Computed values

compound & space group & system & method & remark & result \\
\hline
ZrRhGa & P$\bar{6}$m2 & - & HISS & - & calculated E$_g$ 0.00 eV \\
γ-Cu$_9$In$_4$ & - & at 5 GPa & DFT (r2SCAN) & without LO-TO splitting & ω$_{max}$(Γ) 248 cm⁻¹ \\
Mg6GeO8 & Fm-3m & +1.6% biaxial strain in the (001) plane & DD-r2SCANH & - & calculated E$_g$ 7.82 eV \\
NaHgN$_3$O$_6$ & R3 & - & MACE-MPA-0 (machine-learned potential) & - & heat of formation -0.62 eV per atom \\